First-principles data

amorphous Ga-Zn oxide (Ga:Zn = 1:5), O atom (bonded to 1 Ga and 2 Zn; 2.85 Å from the defect) at an O vacancy (charge +2; the missing O was bonded to 4 Zn; nearest metals Zn at 2.1 Å, Zn at 2.4 Å, Zn at 2.6 Å, Zn at 3.0 Å and Ga at 3.2 Å) / HSE06 on r2SCAN geometries (remark: such values missed their lab check; a learned potential made the glass; includes a lasting rearrangement of the glass) / C_Q (e²qQ/h) of ¹⁷O 5.68 MHz
Cs single atom + V_Se(top) + V_Se(bottom), nearest pair, in free-standing 1T-HfSe₂ monolayer / r2SCAN+rVV10 (remark: not checked against measurements; the empty opening is metastable) / trans-sheet penetration energy barrier measured from the as-landed position 3.13 eV